DFT results

Task: estimate the r²SCAN+rVV10 result for ThHgPo3 in Cmcm.
Answer: volume 35 Å³/atom